[r2SCAN+rVV10 with PBEsol's Born charges and ε∞] Zn/Nb-substituted SrTiO₃ in the perovskite structure (1 Ti-site Zn and 2 Ti-site Nb per 8 f.u.), most stable configuration found, fully relaxed, P1 symmetry, pseudocubic a ≤ b ≤ c, clamped single-domain values at 0 K (remark: this method missed its lab check; a very soft mode makes the permittivity uncertain along one axis; functionals give different space groups; the cell is polar, so this may be a frozen ferroelectric's response; omits the quantum motion that keeps real SrTiO3 non-polar): mean static relative permittivity = 398, static dielectric tensor component εaa = 474, zero-frequency dielectric constant for E ∥ b = 630, static dielectric constant along c = 95.3
[hybrid DFT (HSE06)] monoclinic (P21/c) HfO2 with Y on 12.5% of the cation sites and compensating vacancies on 3.12% of the O sites, with the dopants clustered on neighbouring sites, Hf₂₈Y₄O₆₂ supercell, cell shape and volume relaxed to zero stress: mean strain-clamped static permittivity, electronic plus ionic = 16.6, lowest eigenvalue of the clamped static dielectric tensor = 14.5, middle eigenvalue of the static dielectric tensor at fixed strain = 16.8, highest principal component of the static clamped-strain permittivity = 18.6
[DFT-LDA] tetragonal (P42/nmc) HfO2 with Y on 12.5% of the cation sites and compensating vacancies on 3.12% of the O sites, stress-free, one quasi-random Hf28Y4O62 cell (remark: the same calculation in r2SCAN+rVV10 missed its lab check; the tetragonal cell is distorted, and is tetragonal only on average; the cell is held, and may deform if free): mean strain-clamped static permittivity, electronic plus ionic = 31.5, lowest eigenvalue of the clamped static dielectric tensor = 29.1, middle eigenvalue of the static dielectric tensor at fixed strain = 31.0, highest principal component of the static clamped-strain permittivity = 34.5
[hybrid DFT (HSE06)] tetragonal P42/nmc phase of Hf₀.₅Zr₀.₅O₂ with Gd (3.12% of cation sites) and Ga (3.12% of cation sites), charge-balanced by vacancies on 1.56% of the O sublattice, no applied stress, one SQS realization with cell contents Hf₁₅Zr₁₅GdGaO₆₃ (remark: the same calculation in r2SCAN+rVV10 missed its lab check; the tetragonal cell is distorted, and is tetragonal only on average): mean strain-clamped static permittivity, electronic plus ionic = 48.3, lowest eigenvalue of the clamped static dielectric tensor = 19.2, middle eigenvalue of the static dielectric tensor at fixed strain = 41.9, highest principal component of the static clamped-strain permittivity = 83.9
[DFT (r2SCAN)] tetragonal P42/nmc HfO₂ with Ni substituting 3.12% of the cation sites and charge-compensating vacancies on 1.56% of the O sites, no applied stress, one SQS realization with cell contents Hf₃₁NiO₆₃ (remark: the same calculation in r2SCAN+rVV10 missed its lab check; the tetragonal cell is distorted, and is tetragonal only on average; the cell is held, and may deform if free; functionals disagree widely): mean strain-clamped static permittivity, electronic plus ionic = 37.9, lowest eigenvalue of the clamped static dielectric tensor = 19.4, middle eigenvalue of the static dielectric tensor at fixed strain = 36.9, highest principal component of the static clamped-strain permittivity = 57.4
[hybrid DFT (HSE06)] vacancy-compensated Pb-doped HfO₂ (monoclinic, P21/c) with 3.12% Pb on cation sites and 1.56% vacancies on O sites, no applied stress, one SQS realization with cell contents Hf₃₁PbO₆₃: mean strain-clamped static permittivity, electronic plus ionic = 17.5, lowest eigenvalue of the clamped static dielectric tensor = 15.0, middle eigenvalue of the static dielectric tensor at fixed strain = 18.3, highest principal component of the static clamped-strain permittivity = 19.3
[DFT-LDA] tetragonal P42/nmc phase of Hf₀.₅Zr₀.₅O₂ with La (6.25% of cation sites) and Si (3.12% of cation sites), charge-balanced by vacancies on 1.56% of the O sublattice, no applied stress, one SQS realization with cell contents Zr₁₅Hf₁₄La₂SiO₆₃ (remark: the same calculation in r2SCAN+rVV10 missed its lab check): mean strain-clamped static permittivity, electronic plus ionic = 34.6, lowest eigenvalue of the clamped static dielectric tensor = 24.2, middle eigenvalue of the static dielectric tensor at fixed strain = 38.0, highest principal component of the static clamped-strain permittivity = 41.4
[DFT-LDA] rutile cell of 8 TiO₂ formula units with 2 Ti replaced with Y and 1 O atom removed, lowest-energy configuration found, (101) film epitaxially strained to SnO₂, space group P1, ideal rutile axes, single domain at 0 K and constant strain (remark: the same calculation in r2SCAN+rVV10 missed its lab check; undoped rutile TiO2 comes out much too soft): mean static relative permittivity = 33.0, static k value in the film thickness direction = 35.5, static dielectric tensor component εaa = 29.9, zero-frequency dielectric constant for E ∥ b = 29.9, static dielectric constant along c = 39.3
[r2SCAN+rVV10] tetragonal P42/nmc Hf₀.₅Zr₀.₅O₂ with Ca substituting 3.12% of the cation sites and charge-compensating vacancies on 1.56% of the O sites, in-plane cell vectors of the polar phase's (111) plane scaled by +1% biaxial strain, own orientation of lowest energy, one special quasi-random Zr₁₆Hf₁₅CaO₆₃ cell (remark: this method missed its lab check): mean strain-clamped static permittivity, electronic plus ionic = 66.7, clamped out-of-plane static dielectric constant, with the fourfold axis tilted about 55° from the normal = 36.2, lowest eigenvalue of the clamped static dielectric tensor = 20.3, middle eigenvalue of the static dielectric tensor at fixed strain = 47.0, highest principal component of the static clamped-strain permittivity = 132.8
[DFT (r2SCAN)] vacancy-compensated Er-doped ZrO₂ (monoclinic, P21/c) with 18.8% Er on cation sites and 4.69% vacancies on O sites, no applied stress, one SQS realization with cell contents Zr₂₆Er₆O₆₁: mean strain-clamped static permittivity, electronic plus ionic = 19.0, lowest eigenvalue of the clamped static dielectric tensor = 16.8, middle eigenvalue of the static dielectric tensor at fixed strain = 19.5, highest principal component of the static clamped-strain permittivity = 20.7
[DFT (r2SCAN)] monoclinic (P21/c) Hf0.5Zr0.5O2 with Ga on 6.25% of the cation sites and compensating vacancies on 1.56% of the O sites, clamped to the polar phase's (111) plane at -1% biaxial strain, in its own lowest orientation, one quasi-random Hf15Zr15Ga2O63 cell (remark: not checked against measurements; the monoclinic phase is strongly distorted): mean strain-clamped static permittivity, electronic plus ionic = 25.1, clamped static ε⊥, with the long axis at approx. 55° and the twofold axis at approx. 55° to the film normal and the normal within its acute angle = 23.3, direction-averaged optical permittivity = 4.65, lowest eigenvalue of the clamped static dielectric tensor = 16.8, middle eigenvalue of the static dielectric tensor at fixed strain = 25.0, highest principal component of the static clamped-strain permittivity = 33.4
[r2SCAN+rVV10] m-phase HfO₂ (P21/c) with a silicon content of 6.25% of all cations, in-plane cell vectors of the polar phase's (001) plane scaled by +2% biaxial strain, own orientation of lowest energy, one special quasi-random Hf₃₀Si₂O₆₄ cell (remark: not checked against measurements): mean strain-clamped static permittivity, electronic plus ionic = 17.2, static relative permittivity perpendicular to the film, strain fixed, long and twofold axes in-plane = 19.2, direction-averaged optical permittivity = 4.48, lowest eigenvalue of the clamped static dielectric tensor = 14.7, middle eigenvalue of the static dielectric tensor at fixed strain = 17.4, highest principal component of the static clamped-strain permittivity = 19.5
[DFT (PBEsol)] O-deficient orthorhombic Pca2_1 Hf₀.₇₅Zr₀.₂₅O₂ with uncompensated vacancies on 6.25% of the O sites, no applied stress, one SQS realization with cell contents Hf₂₄Zr₈O₆₀ (remark: not checked against measurements): mean strain-clamped static permittivity, electronic plus ionic = 24.3, direction-averaged optical permittivity = 6.41, static relative permittivity εr along the long axis a at constant strain = 21.4, clamped static relative permittivity along b = 26.6, ε33^S (static, polar axis c) = 24.8
[r2SCAN+rVV10] monoclinic (P21/c) ZrO2 with Y on 12.5% of the cation sites and compensating vacancies on 3.12% of the O sites, with the dopants clustered on neighbouring sites, Zr₂₈Y₄O₆₂ supercell, cell shape and volume relaxed to zero stress: mean strain-clamped static permittivity, electronic plus ionic = 18.9, direction-averaged optical permittivity = 4.69, lowest eigenvalue of the clamped static dielectric tensor = 16.3, middle eigenvalue of the static dielectric tensor at fixed strain = 19.3, highest principal component of the static clamped-strain permittivity = 21.1
[DFT-LDA] Hf₀.₅Zr₀.₅O₂ in the tetragonal P42/nmc phase with 6.25% titanium substitution on the cation sublattice, in-plane cell vectors of the polar phase's (111) plane scaled by -2% biaxial strain, own orientation of lowest energy, one special quasi-random Hf₁₅Zr₁₅Ti₂O₆₄ cell (remark: the same calculation in r2SCAN+rVV10 missed its lab check; the tetragonal cell is distorted, and is tetragonal only on average): mean strain-clamped static permittivity, electronic plus ionic = 27.1, clamped out-of-plane static dielectric constant, with the fourfold axis tilted about 55° from the normal = 26.4, lowest eigenvalue of the clamped static dielectric tensor = 18.9, middle eigenvalue of the static dielectric tensor at fixed strain = 27.8, highest principal component of the static clamped-strain permittivity = 34.5
[r2SCAN+rVV10 with PBEsol's Born charges and ε∞] a (001) superlattice of rutile TiO2 and SnO2, 2 and 1 cation planes in turn, stress-free, space group P21/c, the ideal rutile cell's axes a ≤ b, single domain at 0 K and fixed strain (remark: this method missed its lab check; the rutile cell can't hold a distortion that may lower it; undoped rutile TiO2 comes out much too soft): mean static relative permittivity = 54.3, out-of-plane static dielectric constant = 46.6, static dielectric tensor component εaa = 55.6, zero-frequency dielectric constant for E ∥ b = 60.6, static dielectric constant along c = 46.6
[hybrid DFT (HSE06)] ZrO₂ in the tetragonal P42/nmc phase with 6.25% carbon substitution on the cation sublattice, no applied stress, one SQS realization with cell contents Zr₃₀C₂O₆₄ (remark: the same calculation in r2SCAN+rVV10 missed its lab check; the tetragonal cell is distorted, and is tetragonal only on average): mean strain-clamped static permittivity, electronic plus ionic = 28.4, lowest eigenvalue of the clamped static dielectric tensor = 22.4, middle eigenvalue of the static dielectric tensor at fixed strain = 30.7, highest principal component of the static clamped-strain permittivity = 32.0
[DFT (r2SCAN)] m-phase HfO₂ (P21/c) with a germanium content of 25% of all cations, no applied stress, one SQS realization with cell contents Hf₂₄Ge₈O₆₄ (remark: the monoclinic phase is strongly distorted): mean strain-clamped static permittivity, electronic plus ionic = 21.6, lowest eigenvalue of the clamped static dielectric tensor = 15.4, middle eigenvalue of the static dielectric tensor at fixed strain = 20.2, highest principal component of the static clamped-strain permittivity = 29.0
[DFT (r2SCAN)] tetragonal P42/nmc Hf₀.₅Zr₀.₅O₂ with Y substituting 12.5% of the cation sites and charge-compensating vacancies on 3.12% of the O sites, in-plane cell vectors of the polar phase's (111) plane scaled by -2% biaxial strain, own orientation of lowest energy, one special quasi-random Hf₁₄Zr₁₄Y₄O₆₂ cell (remark: the same calculation in r2SCAN+rVV10 missed its lab check; the tetragonal cell is distorted, and is tetragonal only on average; linear only in small fields; functionals disagree widely): mean strain-clamped static permittivity, electronic plus ionic = 88.0, clamped out-of-plane static dielectric constant, with the fourfold axis tilted about 55° from the normal = 204.5, lowest eigenvalue of the clamped static dielectric tensor = 23.4, middle eigenvalue of the static dielectric tensor at fixed strain = 31.9, highest principal component of the static clamped-strain permittivity = 208.8
[hybrid DFT (HSE06)] monoclinic (P21/c) ZrO₂ with Y on 3.12% and Sc on 3.12% of cation sites and compensating vacancies on 1.56% of O sites, no applied stress, one SQS realization with cell contents Zr₃₀YScO₆₃: mean strain-clamped static permittivity, electronic plus ionic = 19.0, lowest eigenvalue of the clamped static dielectric tensor = 16.3, middle eigenvalue of the static dielectric tensor at fixed strain = 19.7, highest principal component of the static clamped-strain permittivity = 21.1
[DFT (r2SCAN)] ZrO₂ (polar orthorhombic, No. 29) doped with Ga and Ta on 3.12% and 3.12% of the cation sites respectively, no applied stress, one SQS realization with cell contents Zr₃₀GaTaO₆₄: mean strain-clamped static permittivity, electronic plus ionic = 26.5, static relative permittivity εr along the long axis a at constant strain = 21.8, clamped static relative permittivity along b = 28.9, ε33^S (static, polar axis c) = 29.0
[DFT-LDA] rutile TiO2, (001) film strained 50% of the way to the lattice of RhO2, space group P42/mnm, the ideal rutile cell's axes a ≤ b, single domain at 0 K and fixed strain (remark: the same calculation in r2SCAN+rVV10 missed its lab check; functionals disagree over twofold along one direction; undoped rutile TiO2 comes out much too soft): mean static relative permittivity = 183, static k value in the film thickness direction = 242, static dielectric tensor component εaa = 154, zero-frequency dielectric constant for E ∥ b = 154, static dielectric constant along c = 242
[DFT (PBEsol)] tetragonal (P42/nmc) ZrO2 with Ge on 6.25% of the cation sites, clamped to the polar phase's (111) plane at 0% biaxial strain, in its own lowest orientation, one quasi-random Zr30Ge2O64 cell (remark: the same calculation in r2SCAN+rVV10 missed its lab check): mean strain-clamped static permittivity, electronic plus ionic = 41.2, clamped out-of-plane static dielectric constant, with the fourfold axis tilted about 55° from the normal = 41.6, lowest eigenvalue of the clamped static dielectric tensor = 20.7, middle eigenvalue of the static dielectric tensor at fixed strain = 49.9, highest principal component of the static clamped-strain permittivity = 53.2
[DFT-LDA] rutile TiO₂ supercell (8 formula units) with 1 Zr substituting for Ti, stress-free, space group C2/m, the ideal rutile cell's axes a ≤ b, single domain at 0 K and fixed strain (remark: the same calculation in r2SCAN+rVV10 missed its lab check; undoped rutile TiO2 comes out much too soft): mean static relative permittivity = 176, static dielectric tensor component εaa = 154, zero-frequency dielectric constant for E ∥ b = 154, static dielectric constant along c = 220